Simulation summary

Task: estimate the DD-r²SCANH result for Ga2SeS3 [P1].
Answer: calculated band gap 2.33 eV

Task: estimate the CHGNet 0.3.0 (machine-learned potential) result for Cd5STe4 [R3m] (+0.8% uniaxial strain along [1-100]).
Answer: volume 34.1 Å³/atom

Task: estimate the MACE-MPA-0 (machine-learned potential) result for Cu2Ni2Sn [I4mm].
Answer: volume 13.4 Å³/atom

Q: What does GGA-PBEsol give for FeOSe2Y [C2/m]?
A: The energy of formation is -1.61 eV/atom.